## gaseous SiMe3(iBu), name: isobutyltrimethylsilane
ωB97X-D3(BJ) results
zero-point energy: 6.383 eV

## the gas-phase ligand exchange Ru(MeCp)2 + AlH3 → RuH(MeCp) + AlH2(MeCp)
ωB97X-D3(BJ) results
reaction entropy at 298 K and 1 bar: 81.1 J/(mol K)
zero-point contribution to the reaction enthalpy: -1.9 kJ/mol

## NiAl in Pm-3m, Ag migration by the vacancy mechanism, on Al's site, paired with a vacancy of Al
PBEsol on r²SCAN geometries results
remark: not checked against measurements
solute-vacancy binding energy (positive if they attract): 0.24 eV

## a-Al2O3 with an OH site density of 7.2 sites/nm², reaction MoCl5 → MoCl4* + Cl* at a full inhibitor layer of butylphosphonic acid (bound by BuPO3H2 + OH* → PC4H10O3* + H2O; 5.4 per nm²), simulation cell cross-section 1.11 nm²
HSE06-D3(BJ)//r²SCAN+rVV10 results
remark: not checked against measurements; from a constrained structure, not a true saddle; one patch of a glass that a learned potential made; the reference layer relaxed to a lower form; the slab has a lower form
transition-state energy (relative to the separated reactants): 9.24 eV
activation barrier (from the adsorbed state): 9.85 eV
shift of the transition-state energy by the inhibitor (inhibited less uninhibited surface, each at its best site): 11.20 eV

## the gas-phase dissociative ionization e⁻ + ScCl3(NH3) → ScCl3⁺ + NH3 + 2 e⁻
ωB97M-V//ωB97X-D3(BJ) results
remark: not checked against measurements
thermochemical threshold energy at 0 K: 12.49 eV

## gas-phase EI fragmentation Bi(SH) + e⁻ → [SH]⁺ + Bi + 2e⁻
ωB97M-V//ωB97X-D3(BJ) results
remark: not checked against measurements
thermochemical threshold energy at 0 K: 12.69 eV

## the gas-phase dissociative ionization e⁻ + SiH2(vinyl) → SiH2 + C2H3⁺ + 2 e⁻
B2GP-PLYP-D3(BJ)//ωB97X-D3(BJ) results
remark: not checked against measurements
thermochemical threshold energy at 0 K: 11.82 eV

## TiAlN2 in I4_1/amd, F at an interstitial site (F_{i}), F on the N site with the host atom pushed off it, p(F2) = 1 bar, assuming no compound formation
r2SCAN meta-GGA results
remark: not checked against measurements
log10 of the solubility in F atoms per host atom (100 °C): -30.0
log10 of the solubility in F atoms per host atom (400 °C): -18.6
log10 of the solubility in F atoms per host atom (800 °C): -13.2

## (benzene)(1,3-cyclohexadiene)ruthenium adsorbed on diamond(100)-(2×1), with one H on each dimer atom, coverage 0.99 per nm², intact
r²SCAN+rVV10 results
deformation energy of the surface: 0.00 eV
deformation energy of the adsorbate: 0.00 eV
interaction energy of the deformed adsorbate and surface: -0.53 eV
nonlocal dispersion term of the adsorption energy: -0.49 eV

## Co substituting for Si at the coincidence interface of B20 CoSi(001) with Ru(0001), antisite coverage of one per 0.96 nm², surface unit cells matched 5:15, relative rotation 11.6°, 2.5% and -1.4% strain on Ru
RPBE results
remark: the same calculation in r2SCAN missed its lab check; an idealized interface, with no sites tried inside the Ru; the interface was relaxed in a higher electronic state; the host has moments that may be an artifact; the conductor would break within itself first
Rice-Wang change in the work of separation per antisite atom (negative if embrittling) (antisite atom on the CoSi fracture surface): 0.11 eV

## Zr-alloyed BaTiO3 perovskite with 3 Zr on the Ti sublattice per 8 formula units, one quasi-random cell, stress-free, space group Cm, pseudocubic axes a ≤ b ≤ c, single domain at 0 K and fixed strain
DFT-LDA results
remark: the same calculation in r2SCAN+rVV10 missed its lab check; the cell is polar, so this may be a frozen ferroelectric's response
mean static permittivity: 55.4
static permittivity along a: 62.6
static permittivity along b: 51.8
static permittivity along c: 51.8

## zinc-blende indium monophosphide, substitutional Cl on the P site (Cl_{P}), 1×10²⁰ cm⁻³ of defects in the +2 charge state, neglecting phonon-carrier scattering
PBEsol (partly with r²SCAN force constants) + T-matrix and Boltzmann transport results
remark: the same calculation in r2SCAN missed its lab check on dopants that give free carriers
mean phonon-defect scattering rate from the mass change alone (0.5 THz): 9e-05 ns⁻¹
mean phonon-defect scattering rate from the mass change alone (1 THz): 0.0020 ns⁻¹
mean phonon-defect scattering rate from the mass change alone (1.5 THz): 0.023 ns⁻¹
mean phonon-defect scattering rate from the mass change alone (2 THz): 0.070 ns⁻¹
mean phonon-defect scattering rate from the mass change alone (3 THz): 0.0085 ns⁻¹

## amorphous InGaZnO4, O atom (bonded to 1 Ga and 2 Zn; to 1 Ga and 3 Zn without the defect; 2.68 Å from the defect) at an O vacancy (charge +2; the missing O was bonded to 1 Ga and 2 Zn; nearest metals Zn at 2.6 Å, Zn at 2.8 Å, Zn at 2.9 Å, Ga at 2.9 Å and Ga at 3.5 Å)
HSE06 on r²SCAN geometries results
remark: such values missed their lab check; a learned potential made the glass
quadrupole coupling C_Q of ¹⁷O: 4.78 MHz

## H3PO4-assisted hydrolysis of the Si–N bond in the silicon oxynitride cluster model Si(OSiH3)3-NHSiH3 in aqueous solution, plus 3 explicit H2O, etchant conc. 1 M, proceeding associatively
ωB97M-V/SMD//B3LYP-D4 results
remark: this method missed its lab check; the change with temperature is unreliable; ωB97M-V's Si-N barriers are far below those from measured etch rates
Gibbs energy barrier at 80 °C (largest rise from the reactants or any minimum reached first): 73.6 kJ/mol
log10 of the Eyring rate per bond in s⁻¹ (80 °C, 1 mol/L of etchant): 2.0
Gibbs energy barrier at 160 °C (largest rise from the reactants or any minimum reached first): 90.7 kJ/mol
log10 of the Eyring rate per bond in s⁻¹ (160 °C, 1 mol/L of etchant): 2.0

## the gas-phase dissociative electron attachment e⁻ + SiH2(NH2)2 → SiH2(NH2) + NH2⁻
B2GP-PLYP-D3(BJ)//ωB97X-D3(BJ) results
remark: not checked against measurements
thermochemical threshold energy at 0 K: 3.86 eV

## non-crystalline In-Zn oxide of metal composition In:Zn = 1:1, O atom (neighbours Zn at 2.03 Å (which has 4 O), Zn at 2.07 Å (4 O), In at 2.10 Å (5 O), In at 2.18 Å (6 O); 2.52 Å from the defect) at an O vacancy holding one H (charge -1; as H on metal; the missing O was bonded to 2 In and 1 Zn; nearest metals In at 1.9 Å, Zn at 2.1 Å, In at 2.2 Å, In at 3.2 Å and Zn at 3.6 Å)
HSE06 on r²SCAN geometries results
remark: such values missed their lab check; a learned potential made the glass; the structure isn't a minimum in HSE06; it may ionize in a larger cell; metals trap two of the electrons, and in HSE06 such forms are almost never as stable as charge +1
quadrupole coupling C_Q of ¹⁷O: 3.49 MHz
field-gradient asymmetry η: 0.15

## amorphous indium gallium zinc oxide with an atomic ratio of In:Ga:Zn = 1:3:2, Zn atom (bonded to 4 O at 1.98 to 2.12 Å), quenched structure 2, no defects
r²SCAN with semicore states results
remark: such values missed their lab check; a learned potential made the glass
quadrupole coupling C_Q of ⁶⁷Zn: -21.7 MHz

## suspended 5-cation-layer-thick membrane cut parallel to the (011) plane of polar orthorhombic HfO2 (Pmn2_1), indexed on a 3.4 × 5.1 × 3.8 Å cell, in-plane lattice relaxed, with areas as cut, bare, faces named by its polarization as cut
r²SCAN+rVV10 results
remark: not checked against measurements; the film left that phase as it relaxed, and what it became depends on the search
spacing between cation layers 1 and 2 (counted from the polarization's positive face): 3.167 Å
spacing between cation layers 2 and 3 (counted from the polarization's positive face): 3.158 Å
spacing between cation layers 3 and 4 (counted from the polarization's positive face): 3.158 Å
spacing between cation layers 4 and 5 (counted from the polarization's positive face): 3.167 Å

## Hf(NMe2)4 adsorbed on Si0.5Ge0.5(100)-(2×1), with one H on each dimer atom, coverage 0.82 per nm², intact
r²SCAN+rVV10 results
remark: one random arrangement of the alloy
shortest nonbonded distance from adsorbate Hf to surface H: 3.17 Å
largest change in Hf-N bond length on adsorption: 0.011 Å

## Bi-substituted rutile TiO2 (12-f.u. supercell, 2 Bi_Ti, 1 oxygen vacancy), lowest-energy configuration found, zero stress, space group Pm
DD-PBE0 on r²SCAN+rVV10 geometries results
remark: not checked against measurements; the rutile cell is partly reconstructed; the rutile cell can't hold a distortion that may lower it; its symmetry isn't settled
calculated band gap: 3.40 eV

## substitutional N on the O site in amorphous In-Ga-O (In:Ga = 3:1), on a fourfold-coordinated O site with Ga (1.89, 1.98 Å) and In (2.15, 2.45 Å) neighbors in the defect-free host
HSE06 hybrid DFT results
remark: a learned potential made the glass; not checked against measurements, and a related check on crystals missed; one site in one model
reaction energy of filling the O vacancy (negative if favourable) (from ½N2, charge 0 when empty and -1 when filled, Fermi level at the conduction band minimum): 0.09 eV
reaction energy of filling the O vacancy (negative if favourable) (from ½N2, charge +2 when empty and -1 when filled, Fermi level at the conduction band minimum): 1.74 eV

## Cu in Fm-3m, randomly placed interstitial H atoms, 12.0 per 100 lattice sites
GGA-PBEsol results
density of states at the Fermi level: 0.26 states/(eV atom)

## aqueous Si-Ge scission with HF as the etching species (SiF3-GeH3 cluster for SiGe), plus 3 explicit H2O, etchant conc. 1 M, proceeding associatively
r²SCAN-D4/SMD//B3LYP-D4 results
remark: this method missed its lab check; the change with temperature is unreliable; a lower path may exist; ωB97M-V's barriers for Ge and SiGe are far above those from measured etch rates
log10 of the Eyring rate per bond in s⁻¹ (80 °C, 1 mol/L of etchant): 0.1

## macedonite (lead(II) titanate), substitutional Mg on the Ti site (Mg_{Ti}), chemical potentials referenced to the elemental phases
HSE06 hybrid DFT results
remark: a hybrid suits this metal reservoir poorly; not checked against measurements
formation energy with Fermi level in mid gap: 3.03 eV
most stable charge with Fermi level in mid gap: -2 e
formation energy with Fermi level at valence band top (charge -2): 6.18 eV

## amorphous indium gallium zinc oxide with an atomic ratio of In:Ga:Zn = 1:4:1, O atom (neighbours Ga at 1.87 Å (which has 4 O), Ga at 1.92 Å (4 O), Ga at 2.12 Å (5 O); 3.95 Å from the defect) at an O vacancy (charge +2; the missing O was bonded to 1 In and 2 Ga; nearest metals Ga at 2.4 Å, In at 2.5 Å, Ga at 2.9 Å, Ga at 2.9 Å and Ga at 3.3 Å)
LAK ΔSCF on r²SCAN geometries results
remark: not checked against measurements; a learned potential made the glass; without the cell's charged background, about 0.2 eV higher per unit of positive charge
core-level O 1s binding-energy shift (relative to its element's mean in the defect-free film): 0.22 eV

## ruthenium monoaluminide in Pm-3m, unsupported (100) film with a thickness of 1.04 nm, made, ordered array of 5.6 chlorine adatoms per nm² on the upper face of 7 atomic layers ending in aluminum on both sides
RPBE on rescaled r²SCAN geometries results
density of states at the Fermi level (per atom of the conductor): 0.683 states/(eV atom)

## amorphous indium gallium zinc oxide with an atomic ratio of In:Ga:Zn = 5:1:6, O atom (bonded to 1 In and 3 Zn; 2.79 Å from the defect) at an O vacancy holding two H (charge 0; as two H on metals; the missing O was bonded to 1 In, 1 Ga and 1 Zn; nearest metals Zn at 1.9 Å, Ga at 1.9 Å, In at 2.3 Å, Zn at 3.4 Å and Zn at 3.5 Å)
r2SCAN meta-GGA results
remark: such values missed their lab check; a learned potential made the glass
quadrupole coupling C_Q of ¹⁷O: 1.98 MHz
field-gradient asymmetry η: 0.35

## adsorbed Ni atom (Ni_ad) on free-standing monolayer 1T-PtS2
r²SCAN+rVV10 + SOC results
remark: such values missed their lab check
transition level above valence band (+2/+1): -0.71 eV
transition level below conduction band (+2/+1): 2.73 eV
transition level relative to the vacuum level (+2/+1): -7.31 eV

## 4H-carborundum, substitutional Ge on the C site (Ge_{C}), 4H polytype, hexagonal carbon site, q = +2, 2 unpaired spins, without phonon-carrier scattering, orientation-averaged
HSE06 (partly with r²SCAN force constants) + T-matrix and Boltzmann transport results
remark: the same calculation in r2SCAN missed its lab check on dopants that give free carriers; the defect's scattering is probably a little low; leaves out scattering by the defect's spin or reorientation; rough, as its electronic state depends on the k-points; the force constants are rough
threshold defect concentration (lowering the lattice thermal conductivity at 300 K by 10%): 4.6e+17 cm⁻³
threshold defect concentration (lowering the lattice thermal conductivity at 300 K by 50%): 9.2e+18 cm⁻³

## isolated Ca⁰–Pd⁰ atom pair, lowest electronic state found, classical scattering, repulsive part of the potential, Ca projectile on a stationary Pd target, lab-frame energy
scalar-relativistic r²SCAN results
remark: not checked against measurements
nuclear stopping cross section (at 138 eV): 210 eV Å²
nuclear stopping cross section (at 413 eV): 398 eV Å²
nuclear stopping cross section (at 1377 eV): 736 eV Å²
nuclear stopping cross section (at 4130 eV): 1110 eV Å²

## amorphous indium gallium zinc oxide with an atomic ratio of In:Ga:Zn = 1:2:1, interstitial H (charge 0; as H on metal; nearest metals Zn at 1.7 Å, Ga at 2.3 Å, Ga at 2.6 Å, Ga at 2.9 Å and Ga at 3.0 Å)
LAK on r²SCAN geometries results
remark: not checked against measurements; a learned potential made the glass; this form is never the stable one in HSE06
standard deviation of the whole ESR pattern from In, Ga and H hyperfine splittings: 18.5 mT
standard deviation of the whole ESR pattern from In, Ga and H hyperfine splittings (without the nucleus that adds most): 4.0 mT
participation ratio of the spin (as a share of a cell of about 170 atoms): 0.033

## Ti3Ni4 in R-3, geometry optimized at the r²SCAN level
HSE06 hybrid DFT results
ballistic conductance per area (across the (0001) plane): 0.522 ×10¹⁵ S/m²
ballistic conductance per area (across the (10-10) plane): 0.381 ×10¹⁵ S/m²
ballistic conductance per area (across the (11-20) plane): 0.379 ×10¹⁵ S/m²
ballistic conductance per area (across the (10-11) plane): 0.494 ×10¹⁵ S/m²